* MgSc7Rh2Ag6 (space group I4mm): OFR2 (remark: doubtful: it includes the strain energy of another functional's geometry) formation energy per atom -0.4 eV per atom
* RhPt (space group I41/amd): WC electronic DOS in a window of about ±0.2 eV centered on the Fermi energy 1.726 states/eV per atom, mean Fermi speed 3.765 10⁵ m/s